Ba<sub>3</sub>Mg<sub>3</sub>Sb<sub>2</sub>AsH<sub>3</sub> (R3, No. 146) / HSE06 (remark: doubtful: it includes the strain energy of another functional's geometry) / E<sub>mix</sub> (ref. BaMgAsH and BaMgSbH, both P3m1) 2.055 meV atom⁻¹